## Al₃Ga₂PdMg₃ in P6̄2m, hexagonal, (101̄0) surface plane, 5.9 Å thick film
DFT (PBEsol) results
surface energy: 1.1 J/m2

## MgHgS2 in Pmc21, (010) surface, 14.0 Å film
PBEsol+D3 results
remark: doubtful: it includes the strain energy of another functional's geometry
surface energy: 0.5 J/m2

## Sn₂Ti₂Sc₂O in I4/mmm, tetragonal, (100) surface plane, 8.2 Å thick film
DFT (LDA) results
remark: doubtful: it includes the strain energy of another functional's geometry
surface energy: 1.7 J/m2

## Mo2AlC in R3m, (11-20) surface, 6.0 Å film
MACE-MPA-0 (machine-learned potential) results
surface energy: 2.5 J/m2

## La₃GeS₂ in P3̄m1, trigonal, (112̄0) surface plane, 10.6 Å thick film
DFT (r2SCAN) results
surface energy: 1.1 J/m2

## Cd₂BaCs₂Se₄ in C2/m, monoclinic, (010) surface plane, 6.7 Å thick film
HISS+SOC results
remark: doubtful: it includes the strain energy of another functional's geometry
surface energy: 0.5 J/m2

## Fe2Co2Ni in R3m, (11-20) surface, 4.9 Å film
hybrid DFT (HSE06) results
remark: doubtful: it includes the strain energy of another functional's geometry
surface energy: 1.8 J/m2

## In₆PtSr₂ in P3̄m1, trigonal, (101̄0) surface plane, 22.8 Å thick film
PET-OMat-S (machine-learned potential) results
surface energy: 0.4 J/m2

## GaAuCa₂ in Fm3̄m, cubic, (110) surface plane, 5.1 Å thick film
DFT (PBEsol) results
surface energy: 0.7 J/m2

## AmRbO₂F₂ in R3̄m, rhombohedral, (112̄0) surface plane, 8.5 Å thick film
HSE12s results
remark: doubtful: it includes the strain energy of another functional's geometry
surface energy: 0.3 J/m2

## AuIrTi in C2/m, monoclinic, (100) surface plane, 17.4 Å thick film
DFT (PBEsol) results
surface energy: 2.2 J/m2

## ZrCu₄S₄ in I4̄2m, tetragonal, (001) surface plane, 21.4 Å thick film
DFT (r2SCAN) results
surface energy: 0.2 J/m2